First-principles data

Compound & Symmetry & Theory & Result \\
\hline
Ti2IrGa & F-43m & DFT (r2SCAN) & volume magnetization μ0M 0.39 T; spin polarization at the Fermi level 99 % \\
NiAuZn & P21/m & DFT (r2SCAN) & nearest-neighbour Ni–Zn distance 2.48 angstrom; nearest-neighbour Ni–Au distance 2.64 angstrom \\
MgAg5Ga & P4/mmm & DFT (r2SCAN) & volume per atom 18.2 Å^3/atom \\
AgAuSb4 & P2/m & r2SCAN+rVV10 & nearest-neighbour Au–Sb distance 2.83 angstrom; nearest-neighbour Ag–Sb distance 2.89 angstrom \\
Ag6PdF8 & P-31m & DFT (r2SCAN) & largest sphere-integrated spin magnetisation 1.36 μ_B \\
LiPuBe2H8 & P-3 & DFT (r2SCAN) & volume per atom 9.1 Å^3/atom \\
purple plague (AuAl2) & Fm-3m & DFT (r2SCAN) & interband contribution to ε2 at 3 eV 16; interband contribution to ε2 at 5 eV 6.8 \\
YZnNpO6 & P-31c & DFT (r2SCAN) & occupation n_4d per Y atom 1.0; band center ε_4d − E_VBM of occupied Y states -2.69 eV; occupation n_3d per Zn atom 9.9; band center ε_3d − E_VBM of occupied Zn states -4.45 eV; occupation n_6d per Np atom 1.7; band center ε_6d − E_VBM of occupied Np states -3.72 eV \\
RbHgIF2 & P21/m & r2SCAN with spin–orbit coupling & valence-band spin splitting 0.00 meV; valence-band spin-splitting coefficient α 0.00 eV Å; conduction-band spin splitting 0.00 meV; conduction-band spin-splitting coefficient α 0.00 eV Å \\
V2Pd4Cu3 & C2/m & DFT (r2SCAN) & DOS at the Fermi level 0.63 per eV per atom \\
PuSnBr5 & P21/m & r2SCAN+rVV10 & on-site magnetic moment m_Pu 4.79 μ_B \\
Y2ScPt7P3 & I-4m2 & DFT (r2SCAN) & DOS at the Fermi level 0.35 per eV per atom \\